Calculated properties

Compound & Symmetry & System & Method & Ionisation energy [eV] & measured \\
\hline
zinc-blende CdTe & F-43m & (110) surface, 14.0 Å film & PBE+D3 & 5.29 & ionisation energy = 5.78 eV ((110) face, photothreshold) \\
monoclinic indium germanate & - & (110) surface, 16.0 Å thick film & hybrid DFT (HSE06) & 8.59 & - \\
Sc$_{2}$Ge$_{2}$S$_{5}$ & P-3m1 & two-dimensional (2D) nanosheet, 2L & DFT-LDA & 6.28 & - \\
CdCl2 & R-3m & sheet, 1 layer & PBE+D3(BJ) & 7.98 & - \\